Calculated properties

* ordered Mg₀.₂₅Zn₁.₇₅Ge [P4̄3m]: DFT-r2SCAN calculated density 5.920 g/cm^3, average nearest-neighbor distance 2.587 Å, lattice parameter a 6.006 Å, average bond length from Mg to its 4 closest atoms 2.644 Å, average bond length from Zn to its 4 closest atoms 2.595 Å